Calculated properties

crystal; system; theory; remark; ω_harm [cm-1]
(101)-oriented alpha-cristobalite SiO₂ with 4.9 Q3 Si-OH surface sites per nm²; "band of the skeletal bend at CH bonded to two C and Ir (mixed with the skeletal bend at Ir bonded to four C and O; the 3rd highest in wavenumber of 4 such; one mode per cell) at the reacting site after the step O-H* + Ir(MeCp)(chd) → O-Ir(chd)* + MeCpH (chd = 1,3-cyclohexadiene), cell area 1.6 nm²"; PBEsol; "such values missed their lab check in r2SCAN+rVV10; the product may have lower forms"; 498